Computed values

chromium sulfur bromide (space group P42/mmc, No. 131) by r²SCAN, averaged at 300 K -> avg. mh* 0.89 m0